{"formula": "K2PtSb2(010)", "sg": "Cmcm", "case": "14.5 Å thick layer", "xc": "SCAN+rVV10", "calculated E_gap [eV]": 0.57}
{"formula": "Ta2MoWSi2C6", "sg": "Cm", "xc": "r²SCAN", "calculated E_gap [eV]": 0.00}
{"formula": "MoPt2Si2Ge", "case": "(010)-cut slab, ≈9-Å-thick layer with the outermost Si substituted by V, indices in the ordered crystal's lattice basis", "xc": "r²SCAN", "calculated E_gap [eV]": 0.00}
{"formula": "AgCu4(110)", "sg": "I4/mmm", "case": "7.5 Å thick layer", "xc": "HSE", "calculated E_gap [eV]": 0.00}
{"formula": "Rb2VF2Cl4(110)", "sg": "C2/m", "case": "11.2 Å thick layer", "xc": "GGA-PBEsol", "calculated E_gap [eV]": 0.40}
{"formula": "Ag2SiTe3", "sg": "Cmc21", "case": "(010) surface, 3.8 Å film", "xc": "HSE", "calculated E_gap [eV]": 2.04}
{"formula": "KMnCl3(100)", "sg": "P4/mbm", "case": "3.4 Å thick layer", "xc": "BEEF-vdW", "remark": "not the ground state", "calculated E_gap [eV]": 0.92}
{"formula": "LuAu4", "sg": "I4/m", "xc": "DFT-LDA", "calculated E_gap [eV]": 0.00}
{"formula": "Rb2VCl3F", "sg": "Immm", "xc": "GGA-PBEsol", "remark": "not the ground state", "calculated E_gap [eV]": 0.00}
{"formula": "Sc3RhIn3Sn2(10-10)", "sg": "P-62m", "case": "12.7 Å thick layer", "xc": "HISS", "calculated E_gap [eV]": 0.00}
{"formula": "Li4Al2GaBSe8", "sg": "C2", "xc": "TASK", "calculated E_gap [eV]": 3.90}
{"formula": "TaWSi", "case": "(010) film, about 9 Å thick ({100} on the underlying tetragonal axes)", "xc": "DFT-LDA", "calculated E_gap [eV]": 0.00}
{"formula": "Ca2CoNiO2", "sg": "I-42m", "xc": "HSE", "calculated E_gap [eV]": 0.00}
{"formula": "Y2Zn6Ge3(10-10)", "sg": "P-62m", "case": "19.4 Å thick layer", "xc": "HSE", "calculated E_gap [eV]": 0.00}
{"formula": "Al5P4Sb", "sg": "I-4", "case": "(100) surface, 4.4 Å film", "xc": "BLYP+D3", "calculated E_gap [eV]": 0.22}
{"formula": "CoAg", "sg": "P3m1", "xc": "HSE", "calculated E_gap [eV]": 0.00}
{"formula": "CsO3Cl", "sg": "R3m", "xc": "HSE06@PBE", "calculated E_gap [eV]": 6.98}
{"formula": "GaBr2", "case": "(001)-cut slab, around 10 Å in thickness", "xc": "HSEsol", "calculated E_gap [eV]": 3.91}
{"formula": "ScTiGe4", "case": "(010)-cut slab, ≈9-Å-thick layer with the outermost Sc substituted by Lu, indices in the ordered crystal's lattice basis", "xc": "HSE", "calculated E_gap [eV]": 0.00}
{"formula": "L12 MnPd3", "sg": "Pm-3m", "case": "(111) surface, 8.9 Å film", "xc": "HSE", "calculated E_gap [eV]": 0.00}
{"formula": "Co3Cu2Al8(110)", "sg": "Cmmm", "case": "19.6 Å thick layer", "xc": "r²SCAN", "calculated E_gap [eV]": 0.00}
{"formula": "LaH2Cl", "sg": "R-3m", "case": "nanosheet, 3 ML", "xc": "HSE06+D3", "calculated E_gap [eV]": 3.19}
{"formula": "ZrTi2Sn2S10", "sg": "C2/m", "case": "nanosheet, 2 ML", "xc": "HSE06+D3(BJ)", "calculated E_gap [eV]": 1.33}
{"formula": "Sc2AgGa2", "sg": "C2/m", "xc": "GGA-PBEsol", "calculated E_gap [eV]": 0.00}
{"formula": "SbS2", "sg": "C2/m", "xc": "HSE06+D3", "calculated E_gap [eV]": 1.81}
{"formula": "Be6Hg2MgZn3Te12", "sg": "Cm", "xc": "HSEsol", "calculated E_gap [eV]": 1.50}
{"formula": "HfNbSn2S8", "sg": "Pm", "xc": "MS-PBEl", "calculated E_gap [eV]": 0.00}
{"formula": "RuNiSi", "case": "(001)-cut slab, ~10 Å thick, indexed on the ordered crystal's axes", "xc": "HSE", "calculated E_gap [eV]": 0.00}
{"formula": "HfCoSi2(001)", "sg": "Cmcm", "case": "3.9 Å thick layer", "xc": "HSE", "calculated E_gap [eV]": 0.00}
{"formula": "Ga5NPAs3(010)", "sg": "Imm2", "case": "7.6 Å thick layer", "xc": "WC", "calculated E_gap [eV]": 0.20}
{"formula": "MgScHfFe", "sg": "P4mm", "case": "(110) surface, 4.3 Å film", "xc": "HSE", "calculated E_gap [eV]": 0.00}
{"formula": "PtNiGa", "sg": "C2/m", "xc": "HSE", "calculated E_gap [eV]": 0.00}